DFT results

r2SCAN run on tetragonal B2HfIr5Sc2 [No. 127], 193Ir Mössbauer spectrum finished: mean isomer shift against Ir metal = 0.29 mm/s
r2SCAN run on MnRu5Ir6 [Cmmm], 193Ir Mössbauer spectrum finished: mean isomer shift against Ir metal = 0.76 mm/s